First-principles data

nitrided SiO2 on the polar faces of 4H-SiC, Si atom (bonded to 4 O at 1.61 to 1.65 Å; 2.8 Å from the defect's centre; 2.1 Å into the amorphous SiO2 from the interface at the C face (000-1) of 4H-SiC) at interstitial O (charge 0; 0.5 Å into the 4H-SiC from the interface at the C face (000-1) of 4H-SiC) in a stack | HSE06 (remark: one small model of the interface; a lower structure may be missing) | intrinsic-atomic-orbital (IAO) charge of Si (ground state): 1.81 e
gas-phase dissociation CuCp(CO)⁺ → CuCp + CO⁺ | ωB97M-V//ωB97X-D3(BJ) (remark: not checked against measurements) | dissociation energy at 0 K: 8.20 eV
wurtzite Al0.75Sc0.25N with La on 4.17% of the cation sites, stress-free, one quasi-random Al34Sc12La2N48 cell | LDA | longitudinal sound speed along c at open circuit: 8.72 km/s
a free-standing (111) film of 2 cation layers cut from cubic P-43m HfO2, bare | HSE06 on r2SCAN+rVV10 geometries (remark: not checked against measurements) | energy of the crystal that it was cut from relative to the bulk monoclinic (P21/c) phase: 183.9 meV per cation
ZrSi2(010) surface (Cmcm, orthorhombic), outer planes as cut: Zr/Si2/Zr/Si at depths of 0.0/2.1/4.3/5.0 Å, axes: 3.7 × 14.8 × 3.7 Å | RPBE//rev-vdW-DF2 (remark: not checked against measurements) | surface energy (at mid-range chemical potentials): 3.17 J/m2
1,3-cyclohexadiene overlayer on iridium(211), 1.82 nm² cell, chd: 1,3-cyclohexadiene | RPBE//rev-vdW-DF2 (remark: not checked against measurements) | mean adsorption energy per adsorbate (negative if bound) (0.5 per nm²): -2.05 eV | mean adsorption energy per adsorbate (negative if bound) (1.1 per nm²): -2.00 eV | mean adsorption energy per adsorbate (negative if bound) (1.6 per nm²): -1.85 eV | mean adsorption energy per adsorbate (negative if bound) (2.2 per nm²): -1.76 eV | mean adsorption energy per adsorbate (negative if bound) (2.7 per nm²): -0.86 eV | mean adsorption energy per adsorbate (negative if bound) (3.3 per nm²): -0.29 eV
the gas-phase dissociation GaH2(NHtBu) → GaH(NHtBu) + H | B2GP-PLYP-D3(BJ)//ωB97X-D3(BJ) (remark: not checked against measurements) | bond dissociation energy at 0 K: 3.39 eV
atomic O on O-precovered Mo(110) (10.7 O/nm²), 1.12 nm² surface supercell | r2SCAN+rVV10//rev-vdW-DF2 (remark: the same calculation in rev-vdW-DF2 missed its lab check on clean surfaces; the layer has a lower arrangement that the search missed) | formation energy (against H2O(g) and H2(g)): -1.43 eV | change in adsorption energy from the clean surface (positive if weaker): 0.48 eV
gas-phase ion-pair formation e⁻ + SiMe3(acac) → SiMe2(acac)⁺ + CH3⁻ + e⁻, acac: acetylacetonato | r2SCAN-D4//ωB97X-D3(BJ) (remark: not checked against measurements) | thermochemical threshold energy at 0 K: 7.16 eV
SiC (P6_3mc, hexagonal), Zr on Si's site at the double Shockley stacking fault (6,2) on (0001), 4H polytype, Zhdanov notation read towards the Si face, charge state 0 | r2SCAN (VASP) | relaxation volume (far from the fault): 10.8 Å³
N on O's site in amorphous In-Ga-Zn oxide (In:Ga:Zn = 1:2:1), at an O site originally bonded to Ga at 1.95 Å, Ga at 1.98 Å, Zn at 2.03 Å, In at 2.16 Å, Fermi level at the conduction band minimum, against ½N2 and ½O2 | HSE06 (remark: a learned potential made the glass; not checked against measurements, and a related check on crystals missed; a single hole may be bound too weakly; one site in one model) | formation energy (charge 0): 4.83 eV
clean GaP(001)-2×4 with mixed dimers, reaction P2(g) → P2* (adsorption of a growth species), 2.36 nm² surface cell | HSE06-D3(BJ)//r2SCAN+rVV10 (remark: a bond of the slab itself opens; its k-points omit Γ, so the gap may be too wide) | calculated gap of the thin slab with its surface states (before adsorption): 1.93 eV | highest occupied level of the slab (before adsorption, relative to vacuum): -5.06 eV | lowest unoccupied level of the slab (before adsorption, relative to vacuum): -3.12 eV | calculated gap of the thin slab with its surface states (with the molecule adsorbed): 1.79 eV | highest occupied level of the slab (with the molecule adsorbed, relative to vacuum): -5.13 eV | lowest unoccupied level of the slab (with the molecule adsorbed, relative to vacuum): -3.34 eV
gas-phase dissociative ionization e⁻ + ZrCpH2 → ZrH2⁺ + Cp + 2 e⁻ | B2GP-PLYP-D3(BJ)//ωB97X-D3(BJ) (remark: not checked against measurements) | thermochemical threshold energy at 0 K: 11.82 eV
As DB (AsGaIn back-bonded) near Al2O3/In0.5Ga0.5As(001) with As termination, 1.4 Å into the In0.5Ga0.5As from interface 2, the lower As-terminated (001) face of In0.5Ga0.5As against Al2O3, total charge 0, reaction: As-H → bare As + H in a nearby bond | HISS (remark: one path at one site in one model; the bonds that change differ from those named; the reactants have a lower arrangement; not checked against measurements) | energy of the initial state relative to the neutral passivated site alone: 0.36 eV
Si0.5Ge0.5(100)-(2×1), with one H on each dimer atom, etch step (*Ge)2(*SiH)GeH + HCl(g) → (*Ge)2GeHCl + *SiH2 (HCl breaking the Ge-Si dimer bond), surface unit cell of 1.22 nm² | ωB97M-V//r2SCAN+rVV10 (remark: r2SCAN+rVV10 missed its lab check on barriers; one random arrangement of the alloy) | activation barrier (from the adsorbed state): 1.54 eV | transition-state energy (relative to the separated reactants): 1.37 eV | reverse barrier: 2.13 eV | overall barrier (largest rise from any state to a later one): 1.54 eV
Sr-site co-substituted SrTiO3 perovskite (1 La + 1 Li, 4-f.u. cell), lowest-energy configuration found, relaxed to zero stress, space group Cm | HSE06 on r2SCAN+rVV10 geometries (remark: not checked against measurements) | calculated band gap: 3.85 eV